Compound & Space group & Functional & Remark & Energy of mixing from CaMg2PAs and CaMg2SbAs in the P3m1 structure [meV/atom] \\
\hline
Ca$_3$Mg$_6$SbP$_2$As$_3$ & P31m, trigonal & LDA & doubtful: it includes the strain energy of another functional's geometry & 5.140 \\